Calculated properties

Calculations on zinc-blende CdSe [F-43m] (+0.75% uniaxial strain along [111]) with DD-RSH-CAM yield a calculated VBM–CBM gap of 1.55 eV. Measurements on unstrained CdSe (sphalerite, F-43m) find a band gap of 1.7 eV (300 K, direct).
With DFT (PBEsol), we obtain for PbCsBr3 [P4/mbm] (-2% uniaxial deformation along [100]) a calculated VBM–CBM gap of 1.56 eV.
With hybrid DFT (HSE06), we obtain for LiLuS2 [R-3m] (-4.5% biaxial strain in the (0001) plane, other dimensions held) a calculated VBM–CBM gap of 2.47 eV.
With rev-vdW-DF2, we obtain for InGdCl6 [C2/c] a calculated VBM–CBM gap of 2.58 eV.
With r²SCAN50, we obtain for MgZnAl4Se8 [R3m] a calculated VBM–CBM gap of 4.24 eV.
With DFT (r2SCAN), we obtain for Zn6La2Ca [P6/mmm] (uniaxially strained by +1.5% along [0001], zero transverse strain) a calculated VBM–CBM gap of 0.00 eV.
Calculations on Hg2Pb3S4Se [I-4m2] with DFT (PBEsol) yield a calculated VBM–CBM gap of 0.69 eV.
Calculations on Nb2V2S5Se3 [Pm] with HSE06+D3(BJ) yield a calculated VBM–CBM gap of 0.00 eV.
Calculations on RbNa2Bi [Fm-3m] with hybrid DFT (HSE06) yield a calculated VBM–CBM gap of 0.56 eV.
With DFT-LDA, we obtain for CuZrP2 [P4/nmm] (at 1.5 GPa) a calculated VBM–CBM gap of 0.00 eV.
With DFT (PBEsol), we obtain for Co2Si [P-62m] a calculated VBM–CBM gap of 0.00 eV. As measured, Co2Si (Pnma) has a band gap of 0 eV (metallic, no gap).
With rev-vdW-DF2, we obtain for SnP [R-3m] a calculated VBM–CBM gap of 0.00 eV.
Calculations on Sn4AuPt2 [R-3m] with DFT (PBEsol) yield a calculated VBM–CBM gap of 0.00 eV.
With hybrid DFT (HSE06), we obtain for In2Ge2O7 [C2/m] (pressurized to 9 GPa) a calculated VBM–CBM gap of 4.27 eV. Experimentally, In2Ge2O7 (C2/m) at ambient pressure has a band gap of 4.43 eV.
Calculations on ZrY3O [Pm-3m] with r²SCAN+SOC yield a calculated VBM–CBM gap of 0.00 eV.
With HSEsol, we obtain for Pt2Nb2S6TeSe [Cm] a calculated VBM–CBM gap of 0.00 eV.
Calculations on TiO2 [R3m] with rev-vdW-DF2 yield a calculated VBM–CBM gap of 0.58 eV. When TiO2 (phase not stated) is measured, the band gap is 3.0 eV (298 K).
Calculations on Al8Ta2W [C2/m] with DFT (PBEsol) yield a calculated VBM–CBM gap of 0.00 eV.
With HLE17, we obtain for VInO4-V ((001) biaxial strain, ε = +2.4%) a calculated VBM–CBM gap of 1.64 eV.
With DFT (PBEsol), we obtain for ZnPt6Sb [P4/mmm] ((001) biaxial strain, ε = -2.4%) a calculated VBM–CBM gap of 0.00 eV.
With hybrid DFT (HSE06), we obtain for Li3NbO4 [C2/m] a calculated VBM–CBM gap of 3.81 eV.
Calculations on Hg2Cd2MgTe5 [Imm2] (biaxially strained by +4.5% in the (001) plane, cell otherwise fixed) with GW (G₀W₀@r²SCAN) yield a calculated VBM–CBM gap of 0.64 eV.
With optPBE-vdW, we obtain for Cd4SnSe2Te3 [R-3m] a calculated VBM–CBM gap of 0.00 eV.
Calculations on Mo3ReS6Te2 [Cm] (at 4 GPa) with mBEEF yield a calculated VBM–CBM gap of 0.00 eV.